Formula  Method  Molybdenum-carbon distance in the activated complex (bond being broken) [Å]  Imaginary frequency of the transition state (magnitude, rigid slab) [cm^-1]  Q_ads^TS (Bader, net) [e]  ΔE_ZPE‡ for the forward reaction [eV]
reaction MoHCp2* → MoH(Cp)* + (Cp)* on Mo(321)  rev-vdW-DF2  3.09  85  -1.94  -0.01